O-site N with added H close to the a-HfO2/a-In3GaZn2O8 interface (2.6 Å from interface 1 on the amorphous In3GaZn2O8 side) was studied in HSE06 (remark: one site in one model; the passivant doesn't stay bonded at the defect), where its net spin polarization N↑ − N↓ in charge state +4 equals 0.00 μB.

Within optB88-vdW//rev-vdW-DF2, MoO2I* → MoOI* + O* on Mo(111) (remark: the same calculation in rev-vdW-DF2 missed its lab check; a pose with a barely broken bond is lower) is found to have an ETS − EIS, with the adsorbed reactant as initial state of 0.66 eV.

single N atom on free-standing 1L h-BN with a one-ring hexavacancy was studied in RPBE-D3(0) on r2SCAN+rVV10 geometries (remark: barely checked against measurements), where its atomic binding energy at the strongest binding site (free-atom reference, exothermic positive) equals 4.92 eV, its formation energy at the deepest site with ½ N2 as reference equals 0.11 eV and its lowest-energy-site energy relative to adsorption on the pristine layer equals -4.51 eV.

Within PBE0-D3(BJ)/SMD//B3LYP-D4, H3O⁺-assisted hydrolysis of In(OH)2(H2O)–SbH2 (a cluster mimicking InSb) at the In–Sb bond in water (3 extra explicit H2O, [etchant] = 1 M, hydrolysis pathway) (remark: this method missed its lab check; includes the metal's uptake of water; the metal may hold too few waters) is found to have a ΔG of TS2 vs. separated reactants (In–Sb cleavage, 25 °C) of 58.0 kJ/mol and a G_rel of the product complex (25 °C, reference: infinitely separated reactants) of 38.9 kJ/mol.